DFT results

1. C2H8FN4O4P (Cc): r²SCAN+rVV10 shifted to the HSE06 gap refractive index extrapolated to infinite wavelength 1.58, optical permittivity ε_opt 2.51, real part of the complex refractive index at 589 nm 1.60, double refraction at long wavelengths 0.157, optical birefringence at 589 nm 0.166, V-number 52